DFT results

crystal, system, method, remark, result
free-standing (001) slab of polar orthorhombic (Pca21) HfO2 with 6 cation layers, "polarization along c, 1 NH2⁻ adsorbed on the positive surface and 1 H⁺ on the negative surface per 26 Å² cell", one-shot HSE06 on r2SCAN+rVV10 orbitals and geometries, not checked against measurements; sensitive to the arrangement of H; the k-mesh can miss a band edge, "EA (bulk band edge, positive polar face) 0.06 eV; Eea relative to the bulk conduction-band edge (negatively polarised face) 1.35 eV"
free-standing (010) slab of nonpolar orthorhombic (Pbcn) Hf0.5Zr0.5O2 with 6 cation layers, "Miller indices referred to a 4.9 × 5.7 × 5.2 Å cell, alternating Hf and Zr planes, 1 H2O adsorbed per 26 Å² cell on each surface", HSE06 on r2SCAN+rVV10 geometries, not checked against measurements; it may have no barrier to the lower form; sensitive to the arrangement of H; only metastable; the k-mesh can miss a band edge, "EA (bulk band edge, higher-vacuum-level surface) 2.35 eV; electron affinity χ of the lower-E_vac face, referenced to the bulk conduction band minimum 1.99 eV"
"slab model of the monoclinic ZrO2 (-111) surface (P21/c, free-standing, 3 cation layers)", 4 H2O adsorbed on each surface per 44 Å² cell, HSE06 on r2SCAN+rVV10 geometries, not checked against measurements; some molecules are loosely bound and turn easily; sensitive to the arrangement of H; the k-mesh can miss a band edge, "EA (bulk band edge, higher-vacuum-level surface) 2.05 eV; electron affinity χ of the lower-E_vac face, referenced to the bulk conduction band minimum 1.14 eV"